DFT results

According to HSE06 hybrid DFT, a defect pair of a nitrogen interstitial and a hydrogen interstitial (N$_\text{i}$–H$_\text{i}$) in monoclinic hafnia (P2$_1$/c, No. 14) (remark: the host may rearrange around H_i–N_i(-4); H_i–N_i(-4) may not be converged; H_i–N_i can rearrange into a lower defect; shallow levels aren't counted) has a lowest charge at which the defect is stable of -4 e.